DFT results

Tl2CeNpO6 in Fm-3m
functional: r2SCAN+U
magnitude of the Np spin magnetic moment with spin-orbit coupling: 0.99 μB

Sr₂YPaN₄ in P2/m
functional: r2SCAN with spin–orbit coupling
valence-band spin splitting: 0.00 meV
valence-band spin-splitting constant: 0.00 eV Å
conduction band spin-splitting energy: 0.00 meV
conduction-band spin-splitting coefficient α: 0.00 eV Å

Ca2NiCoO6 in I4/m
functional: r2SCAN+U
Ni 3d orbital occupancy per atom: 8.0
occupied Ni 3d band centre relative to EF: -3.76 eV
Co 3d orbital occupancy per atom: 6.7
occupied Co 3d band centre relative to EF: -5.10 eV
O 2p orbital occupancy per atom: 5.0
occupied O 2p band centre relative to EF: -2.53 eV

ordered V₃Sn₀.₅Si₀.₅ in Pm3̄
functional: r2SCAN
N(EF) including spin-orbit coupling: 1.05 per eV per atom

MnV₂Te₆ in C2/m
functional: r2SCAN+rVV10
V/N: 26.1 Å³/atom

Sc₂Mg₂PtAuZn₂ in P4̄m2
functional: r2SCAN
K0: 97 GPa

Sn₄Te₂SeS in P2/m
functional: r2SCAN+rVV10
V/N: 28.4 Å³/atom

BaSbSe₂F in P4/nmm
functional: r2SCAN+rVV10
average Ba Bader charge: 1.58 e
average Sb Bader charge: 1.01 e
average Se Bader charge: -0.87 e
average F Bader charge: -0.85 e